Simulation summary

Q: What does LAK on r2SCAN geometries give for an In atom (bonded to 5 O; to 6 O without the defect; 2.22 Å from the defect) at an O vacancy (charge +2; the missing O was bonded to 3 In and 1 Ga; nearest metals In at 2.2 Å, Ga at 2.2 Å, In at 2.4 Å, In at 2.9 Å and Zn at 3.5 Å) in glassy InGaZnO₄ (remark: such values missed their lab check, which had only other elements; a learned potential made the glass)?
A: The QCC C_Q for In-115 is 182 MHz.